DFT results

crystal	space group	system	theory	remark	result	measured
orthorhombic ZrSiO₄	Cmmm	-	PBEsol	-	orientationally averaged effective hole mass (harmonic average) 1.704 m_e	-
ilmenite-type ZnSnO₃	R3̄	-	PET-MAD-S 1.6 (machine-learned potential)	-	lowest zone-center optical phonon frequency (negative if imaginary) 121.3 cm^-1	-
InBCO	-	two-dimensional (2D) nanosheet	PBEsol	-	unit-cell parameter a 2.983 Å; average nearest-neighbor distance 1.881 Å; thickness d from the bottommost to the topmost atom 3.394 Å	-
WMo3Te8	Pmm2	-	rev-vdW-DF2	doubtful	orientationally averaged effective hole mass (harmonic average) 1.512 m_e	-
monoclinic Al₇N₂P₃As₂	Cm	-	PET-MAD-S 1.6+D3(BJ) (machine-learned potential)	-	atomic volume 17 Å³ per atom	-
orthorhombic Ga₄PAsSb₂	Ama2	-	MACE-MPA-0 (machine-learned potential)	-	ΔEf -0.3 eV per atom	-
monoclinic PtPdNi₂	C2/m	+2% [100] uniaxial strain	BLYP	-	atomic volume 14 Å³ per atom	-
C40 VSi₂	P6₄22	-	PBE	-	unit-cell parameter a 4.567 Å; cell parameter along the c axis 6.364 Å; ρ 4.641 g/cc; average nearest-neighbor distance 2.490 Å; shortest V nearest-neighbour distance 2.506 Å; d_max from V to its first coordination shell 2.668 Å	a = 4.6, c = 6.4 Å (hexagonal), density = 4.7 g/cm³ (hexagonal)
trigonal MnFe₂Ni₉	P3̄m1	(0001) in-plane biaxial strain of +1.5%	PBEsol	-	unit-cell parameter a 5.016 Å; cell parameter along the c axis 6.006 Å; ρ 8.816 g/cc; average nearest-neighbor distance 2.461 Å; shortest Ni nearest-neighbour distance 2.455 Å; d_max from Ni to its first coordination shell 2.525 Å	-
monoclinic RbNaH₂O₂	Pm	(001) in-plane biaxial strain of +3%	PBE	-	atomic volume 18 Å³ per atom	-
rhombohedral BiInO₃	R32	-	LDA	-	calculated electronic band gap 1.7 eV	-
HfNbN2	P4/mmm	-	PBEsol	-	incompressibility 311 GPa	-
rhombohedral Ge₂SiN₄	R3m	(112̄0) in-plane biaxial strain of +4.5%	GLLB-SC	-	electron effective mass 0.26 m_e	-
monoclinic BaZrFe₄P₄	C2/m	(100) in-plane biaxial strain of +0.8%	PBE	-	unit-cell parameter a 10.56 Å; cell length b 3.878 Å; cell parameter along the c axis 7.847 Å; ρ 6.388 g/cc; average nearest-neighbor distance 2.357 Å; shortest Zr nearest-neighbour distance 3.006 Å	-
ZrMoS₄	-	two-dimensional (2D) nanosheet, in-plane strain: +1.2%, biaxial	optB88-vdW	-	ionization potential (IP) 6.3 eV	-
tetragonal SnGeSi₁₄	P4̄2m	-	GFN1-xTB (tight binding)	-	arithmetic mean of the Voigt and Reuss shear moduli 42.36 GPa; E_VRH 108.5 GPa; C11 124.3 GPa; C12 61.38 GPa; C13 62.15 GPa; C33 124.5 GPa	-